Calculated properties

La$_{3}$GaTe$_{6}$ in Cmc2$_{1}$ | strained cells' levels (r2SCAN, without spin-orbit coupling) | CBM deformation potential E$_{def}$: 1.4 eV
In$_{2}$(CN$_{2}$)$_{3}$ in R$\bar{3}$c | r2SCAN+rVV10 | incompressibility: 81 GPa
Fe3InSn2 in P6/mmm | r2SCAN | mass per unit volume: 7.94 g/cm³ | energy relative to competing phases: 50 meV/atom | cohesive energy per atom: 3.77 eV per atom | density of states at the Fermi level: 0.40 per eV per atom
Ag$_{2}$MgSiSe$_{3}$S in Pc | r2SCAN | mass per unit volume: 4.59 g/cm³ | energy relative to competing phases: 24 meV/atom | cohesive energy per atom: 3.50 eV per atom